At the rev-vdW-DF2//r²SCAN+rVV10 level, the reaction Si-N-H* + TaCl5 → Si-N-TaCl4* + HCl (next cycle's ligand exchange; following N-H* + SiCl4 → N-SiCl3* + HCl and then N-SiCl3* + NH3 → N-SiCl2(NH2)* + HCl and then N-SiCl2(NH2)* + NH3 → N-SiCl(NH2)2* + HCl and then N-SiCl(NH2)2* + NH3 → N-Si(NH2)3* + HCl; the grafted Si is bonded to one NH of the surface) on β-Si3N4(0001) with 6.0 NH2 and 6.0 NH per nm² (1.50 nm² cell) (remark: r2SCAN+rVV10 missed its lab check on barriers; a higher saddle may lie on the way) shows a forward barrier from the adsorbed state of 1.00 eV, a ΔE‡ relative to separated reactants of -0.68 eV, a reverse barrier, transition-state energy minus that of an intermediate of 0.41 eV and an overall energy barrier including desorption (largest rise from any state to a subsequent one) of 1.10 eV.
At the HSE06-D3(BJ)//r²SCAN+rVV10 level, the reaction Al(CH3)3(g) → Al(CH3)2* + CH3* (dissociative adsorption; Al(CH3)2 goes to the Ge rest atom and CH3 to the Ge adatom) at an adatom and the nearest rest atom (bare Ge and bare Ge) on clean Ge(111)-2x2, adatom model (1.66 nm² cell) (remark: r2SCAN+rVV10 missed its lab check on barriers) shows an Ea (relative to the adsorbed state) of 0.31 eV, an apparent activation energy (TS relative to the separated reactants) of -0.79 eV and an activation energy of the reverse reaction of 0.69 eV.
According to r²SCAN+rVV10, the reaction Si-H* + Sn(iPr)(NMe2)3 → Si-Sn(iPr)(NMe2)2* + HNMe2 (ligand exchange on a hydrogen-ended surface) on Si(100)-(2×1):H (one H per dimer atom) (1.18 nm² cell) (remark: not checked against measurements) has a forward barrier from the adsorbed state of 0.34 eV, a ΔE‡ relative to separated reactants of -0.33 eV and a back-reaction barrier from the surface-bound products of 0.30 eV.
According to HSE06-D3(BJ)//r²SCAN+rVV10, the ligand transfer F* + In(CH3)3 → CH3* + InF(CH3)2, which hands CH3 to a top Al atom (originally bonded to 5 F) on α-AlF3(01-12), five-coordinated site (1.92 nm² cell) (remark: r2SCAN+rVV10 missed its lab check on barriers; a lower path may exist) has an activation energy Ea, referenced to the adsorbed state of 0.55 eV, an energy of the transition state relative to the isolated reactants of -1.19 eV, an energy barrier of the back reaction from the adsorbed products of -0.01 eV and an overall barrier including desorption (largest rise from any state to a later one) of 3.27 eV.
At the HSE06-D3(BJ)//r²SCAN+rVV10 with a ωB97M-V cluster correction level, the reaction O-H* + (O)2Ta(NMe2)3* → (O)3Ta(NMe2)2* + HNMe2 (later ligand exchange; following O-H* + Ta(NMe2)5 → O-Ta(NMe2)4* + HNMe2 and then O-H* + O-Ta(NMe2)4* → (O)2Ta(NMe2)3* + HNMe2; the grafted Ta is bonded to two O of the surface) on amorphous SiO2 with 4.1 OH per nm² (1.45 nm² cell) (remark: r2SCAN+rVV10 missed its lab check on barriers; a higher saddle may lie on the way; one patch of a glass that a learned potential made) shows an activation energy of 0.69 eV, a back-reaction barrier from the surface-bound products of 0.93 eV and an overall energy barrier including desorption (largest rise from any state to a subsequent one) of 0.78 eV.
At the rev-vdW-DF2//r²SCAN+rVV10 level, the reaction SnCl3* + H* → SnCl2* + HCl(g) (elimination from an adsorbed fragment; the group's Cl leaves with the other site's H, and its Sn atom bonds to that site) at two bonded surface atoms (Ge-SnCl3 and Ge-H) on Si(110) with all other surface sites terminated by H (1.25 nm² cell) (remark: not checked against measurements; no saddle was found) shows an activation energy of 1.92 eV and an overall energy barrier including desorption (largest rise from any state to a subsequent one) of 1.92 eV.
According to rev-vdW-DF2//r²SCAN+rVV10, the etch step *In + *AsH2 + HF(g) → *In-F + AsH3(g) (HF turning AsH2 into AsH3, with its F going to In; once the site has reacted with 2 HF) on unpassivated In0.5Ga0.5As(110) surface (1.46 nm² cell) (remark: not checked against measurements; a higher saddle may lie on the way; the alloy is an ordered stand-in; the barrier may be largely the molecule's release from another site; the saddle covers only a later part of the step) has a forward barrier from the adsorbed state of 0.46 eV, an E(TS) − E(separated reactants) of -0.02 eV and an overall energy barrier (largest increase from any state to a subsequent one, including desorption) of 0.80 eV.
According to rev-vdW-DF2//r²SCAN+rVV10, the reaction Ti(NMe2)4 → Ti(NMe2)3* + NMe2* (dissociative adsorption) on clean Cu(100) (1.01 nm² cell) (remark: r2SCAN+rVV10 missed its lab check on barriers; crowded by its periodic images) has an Ea (relative to the adsorbed state) of 0.54 eV, an apparent activation energy (TS relative to the separated reactants) of -0.62 eV, an activation energy of the reverse reaction of 0.08 eV and a maximum uphill energy along the reaction pathway, from any state to any later one of 0.54 eV.
According to rev-vdW-DF2//r²SCAN+rVV10, the ligand transfer F* + AlCl(CH3)2 → CH3* + AlFCl(CH3), which hands CH3 to a top Hf atom (originally bonded to 6 F; already with 2 CH3 in place of as many F) on (100) surface of HfF4 (1.52 nm² cell) (remark: r2SCAN+rVV10 missed its lab check on barriers; a lower path may exist; the barrier may be largely the molecule's release from another site) has an activation energy Ea, referenced to the adsorbed state of 2.08 eV and an energy of the transition state relative to the isolated reactants of 0.82 eV.
According to r²SCAN+rVV10, the reaction Cl* + SiMe3* → SiMe3Cl (ligand's removal by a reducing agent's fragment; following SiMe3Cl → SiMe3* + Cl*; the grafted Si is bonded to three Ta of the surface) on clean Ta(110) (1.23 nm² cell) (remark: not checked against measurements) has an activation energy of 2.34 eV, a reverse barrier height with respect to the products in their adsorbed state of 0.20 eV and an overall energy barrier including desorption (largest rise from any state to a later one) of 3.05 eV.
At the HSE06-D3(BJ)//r²SCAN+rVV10 level, the reaction O-H* + O-GaCl2* → (O)2GaCl* + HCl (later ligand exchange; following O-H* + GaCl3 → O-GaCl2* + HCl; the grafted Ga is bonded to one O and two OH of the surface) on hydroxyl-covered β-Ga2O3(010) surface bearing 5.8 terminal and 5.8 bridging OH groups nm⁻² (1.37 nm² cell) (remark: r2SCAN+rVV10 missed its lab check on barriers; a lower path may exist; the saddle may be that of another motion) shows an activation energy of 1.46 eV, a reverse barrier height with respect to the products in their adsorbed state of 0.09 eV and an overall energy barrier including desorption (largest rise from any state to a later one) of 1.77 eV.
According to rev-vdW-DF2//r²SCAN+rVV10, the etch step (*NH)2(*O)Si(OH) + HF(g) → (*NH)2(*O)SiF + H2O(g) (HF replacing OH) on NH2/OH/NH-terminated a-Si2N2O (1.7, 3.4 and 3.4 groups/nm², respectively) (at the Si that starts bonded to O at 1.62, O at 1.66, N at 1.70 and N at 1.73 Å, whose 1.62 Å bond breaks, 1.18 nm² cell) (remark: r2SCAN+rVV10 missed its lab check on barriers; its edge-sharing tetrahedra may be unusually reactive; one patch of a glass that a learned potential made; one site of one small amorphous model; the surface is metastable, as it has a lower form) has a forward barrier from the adsorbed state of 1.43 eV.
At the RPBE//r²SCAN+rVV10 level, the reaction O-H* + Ge2H6 → O-GeH3* + GeH4 (first ligand exchange; GeH3 = germyl) on hydroxylated α-Al2O3(0001) slab carrying 15.3 bridging OH groups per square nanometre (1.37 nm² cell) (remark: r2SCAN+rVV10 missed its lab check on barriers) shows a forward barrier from the adsorbed state of 2.30 eV, a ΔE‡ relative to separated reactants of 2.52 eV, a back-reaction barrier from the surface-bound products of 1.63 eV and an overall energy barrier including desorption (largest rise from any state to a subsequent one) of 2.52 eV.
At the ωB97M-V//r²SCAN+rVV10 level, the reaction O-H* + GaMe3 → O-GaMe2* + CH4 (first ligand exchange) on hydroxylated anatase TiO2(001), with 4.7 terminal OH per nm² (1.28 nm² cell) (remark: r2SCAN+rVV10 missed its lab check on barriers) shows an Ea (relative to the adsorbed state) of 0.75 eV, an apparent activation energy (TS relative to the separated reactants) of -0.16 eV and a reverse barrier height with respect to the products in their adsorbed state of 1.56 eV.
According to ωB97M-V//r²SCAN+rVV10, the reaction Al(CH3)2* → AlCH3* + CH3* (decomposition of an adsorbed fragment; the group's CH3 moves to a surface In atom that is bonded to its site, and its Al atom bonds to a surface As atom that is two bonds from its site) at two bonded surface atoms (In-CH3 and As-Al(CH3)2) on otherwise adsorbate-free InAs(110) surface (1.57 nm² cell) (remark: r2SCAN+rVV10 missed its lab check on barriers; the surface rearranged as it relaxed) has an activation energy (largest minimum-to-saddle rise) of 0.94 eV and an activation energy of the reverse reaction of 0.27 eV.
At the ωB97M-V//r²SCAN+rVV10 level, the reaction Cl* + H* → HCl(g) (recombinative desorption) at two bonded surface atoms (Al-Cl and Sb-H) on otherwise adsorbate-free AlSb(110) surface (1.61 nm² cell) (remark: r2SCAN+rVV10 missed its lab check on barriers) shows an activation energy of 1.74 eV, a reverse barrier height with respect to the products in their adsorbed state of 0.45 eV and an overall energy barrier including desorption (largest rise from any state to a later one) of 1.74 eV.
According to RPBE//r²SCAN+rVV10, the reaction O-H* + SiH3(NiPr2) → O-SiH3* + HNiPr2 (first ligand exchange) on TiN(111) with a complete O layer at the next N layer's sites and H on 1/3 of the O (0.93 nm² cell) (remark: r2SCAN+rVV10 missed its lab check on barriers) has an Ea (relative to the adsorbed state) of 0.77 eV, an apparent activation energy (TS relative to the separated reactants) of 1.15 eV, a reverse barrier height with respect to an intermediate of 1.19 eV and an overall energy barrier including desorption (largest rise from any state to a later one) of 1.15 eV.
According to r²SCAN+rVV10, the etch step ClF3(g) → ClF2 (on 1 O) + F (on 1 Ge) (ClF3 breaking its Cl-F bond) on pristine (110) facet of rutile-phase GeO2 (1.07 nm² cell) (remark: not checked against measurements; no saddle was found; sensitive to the slab's thickness; the barrier from the intact adsorbed state is unknown) has an activation energy relative to the start of the reaction path of 0.00 eV.
At the r²SCAN+rVV10 level, the etch step HCl(g) → Cl (on 3 Ni) + H (on 3 Ni) (HCl breaking its H-Cl bond) on bare Ni(111) (0.83 nm² cell) (remark: not checked against measurements; no saddle was found) shows an activation energy from the initial state of 0.00 eV.
According to r²SCAN+rVV10, the reaction Ga (adatom) + Si (top layer) → Ga (top layer) + Si (adatom) (an adatom's exchange into the top layer) on clean Si(001)-(2×1) surface, εxx = εyy = −1.5% (2.29 nm² cell) (remark: not checked against measurements) has an activation energy of 1.69 eV and an activation energy of the reverse reaction of 1.10 eV.
At the HSE06-D3(BJ)//r²SCAN+rVV10 level, the etch step *Ta + *OH + HF(g) → *Ta-F + H2O(g) (HF turning OH into H2O) on amorphous Ta2O5 with 4.7 OH per nm² (at a site with one Ta that starts bonded to O at 1.90, O at 1.90, O at 1.90, O at 2.04, O at 2.09 and O at 2.10 Å, 1.27 nm² cell) (remark: not checked against measurements; a higher saddle may lie on the way; one patch of a glass that a learned potential made; other bonds change too; the saddle covers only a later part of the step; the surface is metastable, as it has a lower form) shows a forward barrier from the adsorbed state of 0.57 eV.
According to RPBE//r²SCAN+rVV10, the etch step *Ga + *AsH + HCl(g) + H2O(g) → *Ga-Cl + *AsH-H + H2O(g) (HCl splitting its H-Cl bond over Ga and AsH, with H2O as the proton's relay) on GaAs(100)-(2×2), ending in As dimers with one H each (1.28 nm² cell) (remark: not checked against measurements) has an activation energy Ea, referenced to the adsorbed state of 1.03 eV, an energy of the transition state relative to the isolated reactants of 0.97 eV and an energy barrier of the back reaction from the adsorbed products of 1.32 eV.
According to ωB97M-V//r²SCAN+rVV10, the reaction MeOH → OMe* + H* (dissociative adsorption) on clean monoclinic WO3(001) (1.08 nm² cell) (remark: r2SCAN+rVV10 missed its lab check on barriers; the saddle may be that of another motion) has an Ea (relative to the adsorbed state) of 1.27 eV, an apparent activation energy (TS relative to the separated reactants) of -0.05 eV and an activation energy of the reverse reaction of 0.03 eV.
At the RPBE//r²SCAN+rVV10 level, the reaction In(CH3)2* → InCH3* + CH3* (decomposition of an adsorbed fragment; the group's CH3 moves to a surface Al atom that is three or more bonds from its site, and its In atom bonds to a surface As atom that is two bonds from its site) at two bonded surface atoms (Al-CH3 and As-In(CH3)2) on otherwise clean AlAs(110) (1.36 nm² cell) (remark: r2SCAN+rVV10 missed its lab check on barriers) shows an activation energy of 0.25 eV and an activation energy of the reverse reaction of 0.16 eV.
According to RPBE//r²SCAN+rVV10, the reaction O-H* + AlMe2(OiPr) → O-AlMe(OiPr)* + CH4 (first ligand exchange) on hydroxylated monoclinic ZrO2(-111) with 2.3 terminal OH, 2.3 bridging OH and 2.3 H2O per nm² (1.33 nm² cell) (remark: r2SCAN+rVV10 missed its lab check on barriers; other bonds change too) has an Ea (relative to the adsorbed state) of 0.69 eV.
At the rev-vdW-DF2//r²SCAN+rVV10 level, the reaction N-H* + SiCl4 → N-SiCl3* + HCl (first ligand exchange) on AlN(10-10), outermost Al atoms each bonded to one NH2, outermost N atoms each bonded to one H (0.93 nm² cell) (remark: r2SCAN+rVV10 missed its lab check on barriers; the saddle may be that of another motion) shows an Ea (relative to the adsorbed state) of 0.49 eV, an apparent activation energy (TS relative to the separated reactants) of -0.36 eV, a reverse barrier height with respect to an intermediate of 0.54 eV and an overall energy barrier including desorption (largest rise from any state to a later one) of 0.74 eV.
According to r²SCAN+rVV10, the reaction Cl* + H* → HCl(g) (recombinative desorption) at two bonded surface atoms (In-Cl and N-H) on otherwise clean InN(11-20) (1.40 nm² cell) (remark: this method missed its lab check on barriers; no saddle was found) has an activation energy of 2.70 eV.
According to RPBE//r²SCAN+rVV10, the reaction W(CO)6 → W(CO)5* + CO* (dissociative adsorption) on clean Au(111) (1.16 nm² cell) (remark: r2SCAN+rVV10 missed its lab check on barriers; a barrierless path may exist) has an Ea (relative to the adsorbed state) of 1.88 eV, an apparent activation energy (TS relative to the separated reactants) of 2.27 eV, an activation energy of the reverse reaction of 0.64 eV and a maximum uphill energy along the reaction pathway, from any state to any later one of 2.27 eV.
At the RPBE//r²SCAN+rVV10 level, the ligand transfer Cl* + H(Me2amd) → Me2amd* + HCl (Me2amd = N,N'-dimethylacetamidinate), which hands Me2amd to the added Co atom (originally bonded to 4 Cl) on CoCl2(10-14) with one added CoCl2 unit (1.49 nm² cell) (remark: r2SCAN+rVV10 missed its lab check on barriers) shows an activation energy Ea, referenced to the adsorbed state of 1.52 eV, an energy of the transition state relative to the isolated reactants of 0.61 eV, an energy barrier of the back reaction from the adsorbed products of 0.28 eV and an overall barrier including desorption (largest rise from any state to a later one) of 1.52 eV.
At the HSE06-D3(BJ)//r²SCAN+rVV10 level, the reaction AsH2C(CH3)3(g) → AsHC(CH3)3* + H* (dissociative adsorption; AsHC(CH3)3 goes to the Ge atom and H to the Sn atom) at the two atoms of one dimer (bare Ge and bare Sn) on clean germanium (001) surface with a 2×1 reconstruction (2.56 nm² cell) (remark: r2SCAN+rVV10 missed its lab check on barriers) shows an Ea (relative to the adsorbed state) of 1.07 eV, an apparent activation energy (TS relative to the separated reactants) of -0.50 eV and an activation energy of the reverse reaction of 1.12 eV.
At the rev-vdW-DF2//r²SCAN+rVV10 level, the ligand transfer O* + COCl2 → O-COCl* + Cl*, which hands Cl to a top Sn atom (originally bonded to 5 O) on bare rutile-phase SnO2(110) slab (1.29 nm² cell) (remark: not checked against measurements; sensitive to the slab's thickness) shows an activation energy from the initial state of 0.18 eV, an energy of the transition state relative to the isolated reactants of -0.63 eV and an activation energy of the reverse reaction of 1.81 eV.